Q: What does HSE06 ΔSCF give for an O atom (bonded to 4 Hf at 2.11 to 2.59 Å; 4.5 Å from the defect's centre; 3.4 Å into the amorphous HfO2 from the interface) at an O vacancy (charge +1; spin moment 1 μB; 4.1 Å into the amorphous HfO2 from the interface) in a stack of a-HfO2-coated a-Al2O3 (remark: atoms' shifts narrowly missed their lab check; one small model of the interface; the mean of any spin-split line; includes a wider rearrangement of the stack)?
A: The defect-induced shift in the O 1s binding energy of the same atom is 0.23 eV.

Q: What does r2SCAN ΔSCF give for an O atom (of a hydroxyl; neighbours In at 2.19 Å (which has 6 O), In at 2.21 Å (6 O), In at 2.26 Å (6 O); H at 1.021 Å; 1.02 Å from the defect) at interstitial H (charge +1; as a hydroxyl; nearest metals Ga at 2.5 Å, Ga at 2.6 Å, In at 2.6 Å, In at 2.7 Å and In at 2.7 Å) in amorphous InGaZnO4 (cooled at 3 K/ps) (remark: a learned potential made the glass; without the cell's charged background, about 0.2 eV higher per unit of positive charge)?
A: The O 1s core-level shift (CLS) from the mean O binding energy in the pristine film is 0.74 eV.

Q: What does r2SCAN ΔSCF give for an O atom (neighbours Ga at 1.87 Å (which has 4 O), Zn at 1.97 Å (4 O), In at 2.13 Å (5 O)) in amorphous InGaZnO_x (In/Ga/Zn molar ratio 3/1/2) (non-defective cell, melt-quench realization 5) (remark: not checked against measurements; a learned potential made the glass)?
A: The O 1s core-level shift (CLS) from the mean O binding energy in the pristine film is -0.14 eV.

Q: What does HSE06 ΔSCF on r2SCAN geometries give for P at the O position (P_O) in monoclinic Ga2O3 (charge +1, on the O site with 3 Ga at 1.84 to 1.94 Å, atom: O with 1 P at 1.74 Å and 2 Ga at 2.00 Å, 1.7 Å from the defect) (remark: such values missed their lab check)?
A: The O 1s XPS chemical shift vs. the equivalent site in the defect-free crystal is 2.27 eV and the O 1s core-level shift with respect to the site-averaged pristine bulk value is 2.40 eV.